First-principles data

formula, system, functional, N-In distance at the transition state (a bond that the reaction forms) [Å], Si-F distance at the transition state (a bond that the reaction forms) [Å], Si-N distance at the transition state (a bond that the reaction breaks) [Å], F-In distance at the transition state (a bond that the reaction breaks) [Å], lower bound on the transition state's imaginary frequency [cm-1]
F-covered bixbyite In₂O₃(111) with 3.4 F atoms per nm², "ligand transfer F* + Si(CH3)3(NMe2) → NMe2* + SiF(CH3)3, which hands NMe2 to a top In atom (originally bonded to 3 O and 3 F), 1.78 nm² surface cell", r2SCAN+rVV10, 2.27, 1.83, 2.14, 2.98, 46